{"formula": "NaSr2SbBr8", "sg": "P2/m", "xc": "r²SCAN + spin-orbit coupling", "valence-band spin splitting Δv [meV]": 0.00, "α (VB spin splitting) [eV Å]": 0.00, "conduction-electron spin splitting [meV]": 0.00, "spin-splitting parameter α of the conduction band [eV Å]": 0.00}